Task: estimate the G0W0@r²SCAN result for rhombohedral C60 polymer (C).
Answer: electrons' onset of fast impact ionisation by G0W0 4 eV, holes' onset of fast impact ionisation by G0W0 5.0 eV, lifetime of electrons 15 eV above the conduction bottom by G0W0 0.95 fs and calculated band gap by G0W0, as the ionisation rates use it 1.72 eV
Experimentally, C (diamond, Fd-3m) has a band gap of 5.4 eV (300 K).

Task: estimate the G0W0@r²SCAN result for Be2Ge2AsP3 (space group C2).
Answer: electrons' onset of fast impact ionisation by G0W0 5.9 eV, holes' onset of fast impact ionisation by G0W0 5.1 eV, lifetime of electrons 15 eV above the conduction bottom by G0W0 0.57 fs and calculated band gap by G0W0, as the ionisation rates use it 1.69 eV